{"compound": "Be2(BO3)(NO3)", "space_group": "C2", "method": "r2SCAN+rVV10", "crystal density [g/cm^3]": 2.27, "cohesive energy [eV per atom]": 5.56}
{"compound": "NiSc3O6", "space_group": "R-3", "method": "r2SCAN+U", "crystal density [g/cm^3]": 4.28, "formation energy ΔE_cp relative to the most competing phases [meV per atom]": 61}
{"compound": "HfTa2O7", "space_group": "Ima2", "method": "r2SCAN+rVV10", "crystal density [g/cm^3]": 8.94, "formation energy ΔE_cp relative to the most competing phases [meV per atom]": 41, "cohesive energy [eV per atom]": 7.64}
{"compound": "Nb6Mn6GeSi5", "space_group": "P-62m", "method": "r²SCAN", "crystal density [g/cm^3]": 6.97, "formation energy ΔE_cp relative to the most competing phases [meV per atom]": 17, "cohesive energy [eV per atom]": 5.30, "DOS(E_F) [per eV per atom]": 0.48}